Calculated properties

The neutral Va_O defect (site 1 of 4) in AlSeO4F (space group P-1) (28-site supercell, all Δμ = 0 relative to the elemental phases) was studied in r2SCAN+D3(BJ), where its energy of formation equals 1.23 eV.

Within r2SCAN+SOC, the Al2ZnAu2La (11-20) surface (space group P-3m1) (film 8.8 angstroms in thickness) is found to have a calculated bandgap of 0.00 eV.

The P_N defect (site 3 of 3) in ordered Sr0.5Ca0.5TiN2 (space group P4mm) (1 out of 16) was studied in TPSSh, where its calculated max. energy gap near EF equals 1.554 eV and its calculated energy of the lowest unoccupied state relative to the highest occupied state equals 1.554 eV.

The Au_Ti defect in orthorhombic TiBaO3 (1 out of 6) was studied in LMBJ, where its total spin moment per cell equals 1 μ_B and its maximum atom-resolved spin moment equals 0.369 μ_B.

Ga2Hf5N3 (space group R-3m) was studied in DFT (PBEsol), where its N(E) within ~0.4 eV of EF equals 0.340 states/eV per atom.

The S_N defect (site 3 of 4) in ordered Hf0.875Zr0.125N (space group P-1) (1 out of 16) was studied in DFT (r2SCAN), where its cell length a equals 3.234 angstrom, its b lattice parameter equals 7.233 angstrom, its c lattice constant equals 8.580 angstrom, its average distance from the dopant site to its 6 nearest neighbors equals 2.471 angstrom and its relative change in mean atomic volume equals 2.987 %.

Within hybrid DFT (HSE06), the neutral Va_O defect in BiPtBaO6 (space group P312) (27-site supercell, all Δμ = 0 relative to the elemental phases) (remark: doubtful: it includes the strain energy of another functional's geometry) is found to have an energy of formation of -0.41 eV.

Within MS-B86bl, a neutral F vacancy in BaSnF6 (space group Fm-3m) (32-atom cell) is found to have a calculated max. energy gap near EF of 3.062 eV and a calculated energy of the lowest unoccupied state relative to the highest occupied state of 1.174 eV.

NiPd2Te6 (space group C2/m) was studied in optB88-vdW (remark: doubtful: it includes the strain energy of another functional's geometry), where its E_form equals -0.12 eV atom⁻¹.

A vanadium-for-Mo substitution in MoCrF6 (space group R-3) (1 out of 4) was studied in r2SCAN+rVV10, where its total spin moment per cell equals 23 μ_B and its maximum atom-resolved spin moment equals 2.616 μ_B.

A neutral Au-on-Sb antisite (next to 2 Co) in Co3AuSb12 (space group R-3) (32-atom cell, from the pure elements) was studied in DFT (r2SCAN), where its energy of formation equals 0.78 eV.

The neutral Va_Sn defect (site 1 of 4) in ordered Sn0.5Ge0.0625Si0.4375 (space group P-4) (32-site supercell, all Δμ = 0 relative to the elemental phases) was studied in hybrid DFT (HSE06) (remark: doubtful: it includes the strain energy of another functional's geometry), where its energy of formation equals 3.70 eV.